Simulation summary

otherwise H-covered Si(001)-2×1, reaction GeH3* + H* → GeH2* + H2(g) (elimination from an adsorbed fragment; the group's H leaves with the other site's H) at the two atoms of one dimer (Ge-GeH3 and Ge-H), 2.36 nm² cell
functional: transition-state theory on HSE06-D3(BJ)//r²SCAN+rVV10 with a ωB97M-V cluster correction
remark: not checked against measurements; may be too high, as the path was followed without spin
log k (base 10, s⁻¹), 400 °C: -3.7
log k (base 10, s⁻¹), 600 °C: 0.5
log k (base 10, s⁻¹), 800 °C: 3.1
log k (base 10, s⁻¹), 1000 °C: 4.9